Crystal; Symmetry; System; Method; Remark; Result; experimental value
AlGa3N4; Cm; Zn atom occupying a Ga lattice site (Zn_Ga) (site 1 of 6), 16.7% Zn doping; mBJ; -; "calculated maximum bandgap in the neighbourhood of the Fermi energy 2.998 eV; calculated energy gap between occupied and unoccupied states 0.000 eV"; Al0.25Ga0.75N (alloy): optical gap = 4.2 eV (film, nanostructure, 10 K, approximate absorption edge, waveguide layer in GaN quantum dot heterostructure, photoluminescence excitation)
BiSbSeTe2; C2/m; -; PBE+rVV10L; doubtful: it includes the strain energy of another functional's geometry; enthalpy of formation -0.24 eV per atom; -